Calculated properties

[r²SCAN+rVV10] 2H-molybdenum(IV) telluride, Al_i: Bader charge of the Al atom (defect charge -1) = 2.14 e
[r²SCAN+rVV10] clean α-Al2O3(0001), top Al atom (originally bonded to 3 O) carrying 3 Cl and 1 N2H4 (the surface has 3 H on its O atoms), 1.37 nm² surface cell (remark: a state may be metastable): Bader charge of the Al atom = 2.50 e, total Bader charge of the ligands = -2.53 e, outward displacement of the Al atom = 1.80 Å, length of the Al atom's shortest bond to the surface = 1.81 Å, number of the Al atom's remaining bonds to the surface = 1